{"formula": "gas-phase dissociation AsCl2(NEtMe) → AsCl2 + NEtMe", "xc": "PBE0-D3(BJ)//ωB97X-D3(BJ)", "remark": "not checked against measurements", "bond dissociation energy at 0 K [eV]": 2.44}
{"formula": "WOF₄ → WF₄ + O (gas phase)", "xc": "r²SCAN-D4//ωB97X-D3(BJ)", "remark": "not checked against measurements", "bond dissociation energy at 0 K [eV]": 7.52}
{"formula": "gas-phase dissociation TiCl3(OiPr) → TiCl3 + OiPr", "xc": "r²SCAN-D4//ωB97X-D3(BJ)", "remark": "not checked against measurements", "bond dissociation energy at 0 K [eV]": 4.29}
{"formula": "gas-phase dissociation Ti(OiPr)3 → Ti(OiPr)2 + OiPr", "xc": "PBE0-D3(BJ)//ωB97X-D3(BJ)", "remark": "not checked against measurements", "bond dissociation energy at 0 K [eV]": 4.56}
{"formula": "gas-phase dissociation BMe(PH3) → B(PH3) + CH3", "xc": "r²SCAN-D4//ωB97X-D3(BJ)", "remark": "not checked against measurements; a ground state's spin is unsure", "bond dissociation energy at 0 K [eV]": 3.81}
{"formula": "loss of OCH₂CF₃ from ZnCl(OCH₂CF₃) to give ZnCl in the gas phase", "xc": "r²SCAN-D4//ωB97X-D3(BJ)", "remark": "not checked against measurements", "bond dissociation energy at 0 K [eV]": 3.55}
{"formula": "WFCl₅ → WFCl₄ + Cl (gas phase)", "xc": "r²SCAN-D4//ωB97X-D3(BJ)", "remark": "not checked against measurements", "bond dissociation energy at 0 K [eV]": 2.57}
{"formula": "gas-phase dissociation iPrNH2 → CH3CHNH2 + CH3", "case": "parent molecule: isopropylamine", "xc": "B2GP-PLYP-D3(BJ)//ωB97X-D3(BJ)", "remark": "not checked against measurements", "bond dissociation energy at 0 K [eV]": 3.37}
{"formula": "gas-phase dissociation MgHEt → MgEt + H", "xc": "ωB97M-V//ωB97X-D3(BJ)", "remark": "not checked against measurements", "bond dissociation energy at 0 K [eV]": 3.00}
{"formula": "gas-phase dissociation P(OEt) → P + OEt", "xc": "r²SCAN-D4//ωB97X-D3(BJ)", "remark": "not checked against measurements; a structure keeps a stray imaginary mode", "bond dissociation energy at 0 K [eV]": 3.19}
{"formula": "dissociation of gaseous SeS into Se and S atoms", "xc": "CCSD(T)//ωB97X-D3(BJ)", "remark": "not checked against measurements", "bond dissociation energy at 0 K [eV]": 3.68}
{"formula": "dissociation of gaseous LuCl into Lu and Cl atoms", "xc": "CCSD(T)//ωB97X-D3(BJ)", "remark": "not checked against measurements; includes a large, rough spin-orbit shift; an atom's spin-orbit lowering may be too small", "bond dissociation energy at 0 K [eV]": 5.65}
{"formula": "loss of PH₃ from GaCl(PH₃) to give GaCl in the gas phase", "xc": "ωB97M-V//ωB97X-D3(BJ)", "remark": "not checked against measurements", "bond dissociation energy at 0 K [eV]": 0.12}
{"formula": "MoO₂Cl₂ → MoOCl₂ + O (gas phase)", "xc": "CCSD(T)//ωB97X-D3(BJ)", "remark": "not checked against measurements; some of this molecule's thresholds have a large triples correction", "bond dissociation energy at 0 K [eV]": 6.17}
{"formula": "dissociation of gaseous IrCl into Ir and Cl atoms", "xc": "B2GP-PLYP-D3(BJ)//ωB97X-D3(BJ)", "remark": "not checked against measurements", "bond dissociation energy at 0 K [eV]": 3.46}
{"formula": "gas-phase dissociation Si(NMe2)3(OMe) → Si(NMe2)3 + OCH3", "xc": "PBE0-D3(BJ)//ωB97X-D3(BJ)", "remark": "not checked against measurements", "bond dissociation energy at 0 K [eV]": 4.87}
{"formula": "the gas-phase dissociation AlH2(NMe2) → AlH2 + NMe2", "xc": "CCSD(T)//ωB97X-D3(BJ)", "remark": "not checked against measurements", "bond dissociation energy at 0 K [eV]": 4.13}
{"formula": "the gas-phase dissociation InMe(PH3) → In(PH3) + CH3", "xc": "r²SCAN-D4//ωB97X-D3(BJ)", "remark": "not checked against measurements", "bond dissociation energy at 0 K [eV]": 1.99}
{"formula": "the gas-phase dissociation MoCp2H2 → MoCpH2 + Cp", "xc": "ωB97M-V//ωB97X-D3(BJ)", "remark": "not checked against measurements", "bond dissociation energy at 0 K [eV]": 4.89}
{"formula": "loss of OH from ZrF(OH) to give ZrF in the gas phase", "xc": "B2GP-PLYP-D3(BJ)//ωB97X-D3(BJ)", "remark": "not checked against measurements; a ground state's spin is unsure; spin-contaminated", "bond dissociation energy at 0 K [eV]": 5.54}
{"formula": "gas-phase dissociation RuCpMe → RuMe + Cp", "xc": "ωB97M-V//ωB97X-D3(BJ)", "remark": "not checked against measurements; unsure, as CCSD(T) disagrees", "bond dissociation energy at 0 K [eV]": 3.86}
{"formula": "gas-phase dissociation AsH2(SMe) → AsH2 + SMe", "xc": "PBE0-D3(BJ)//ωB97X-D3(BJ)", "remark": "not checked against measurements", "bond dissociation energy at 0 K [eV]": 2.45}
{"formula": "gas-phase dissociation GeMe2Br → GeMe2 + Br", "xc": "CCSD(T)//ωB97X-D3(BJ)", "remark": "not checked against measurements; a structure keeps a stray imaginary mode", "bond dissociation energy at 0 K [eV]": 2.50}
{"formula": "dissociation of gaseous Ge(SiH₃) into Ge and SiH₃", "xc": "CCSD(T)//ωB97X-D3(BJ)", "remark": "not checked against measurements; an atom's spin-orbit lowering may be too small", "bond dissociation energy at 0 K [eV]": 2.30}
{"formula": "the gas-phase dissociation HfH(NMe2)3 → HfH(NMe2)2 + NMe2", "xc": "ωB97M-V//ωB97X-D3(BJ)", "remark": "not checked against measurements", "bond dissociation energy at 0 K [eV]": 4.32}
{"formula": "the gas-phase dissociation InClBr → InBr + Cl", "xc": "ωB97M-V//ωB97X-D3(BJ)", "remark": "not checked against measurements", "bond dissociation energy at 0 K [eV]": 1.93}
{"formula": "gas-phase dissociation GeEtCl3 → GeCl3 + C2H5", "xc": "PBE0-D3(BJ)//ωB97X-D3(BJ)", "remark": "not checked against measurements", "bond dissociation energy at 0 K [eV]": 3.12}
{"formula": "InClI₂ → InI₂ + Cl (gas phase)", "xc": "PBE0-D3(BJ)//ωB97X-D3(BJ)", "remark": "not checked against measurements", "bond dissociation energy at 0 K [eV]": 3.53}
{"formula": "gas-phase dissociation i-C3F7OCH3 → CF3CF(O)CF3 + CH3", "case": "parent molecule: heptafluoroisopropyl methyl ether", "xc": "PBE0-D3(BJ)//ωB97X-D3(BJ)", "remark": "not checked against measurements", "bond dissociation energy at 0 K [eV]": 3.51}
{"formula": "the gas-phase dissociation Ir(Me-amd)(CO) → Ir(CO) + Me-amd", "case": "Me-amd: N,N'-dimethylacetamidinato", "xc": "ωB97M-V//ωB97X-D3(BJ)", "remark": "not checked against measurements", "bond dissociation energy at 0 K [eV]": 3.44}
{"formula": "gas-phase dissociation IrCp(CO)(OH2) → IrCp(OH2) + CO", "xc": "PBE0-D3(BJ)//ωB97X-D3(BJ)", "remark": "not checked against measurements; a ground state's spin is unsure", "bond dissociation energy at 0 K [eV]": 3.04}
{"formula": "gas-phase dissociation SiH3(OSiMe3) → SiH3 + OSiMe3", "xc": "r²SCAN-D4//ωB97X-D3(BJ)", "remark": "not checked against measurements", "bond dissociation energy at 0 K [eV]": 5.16}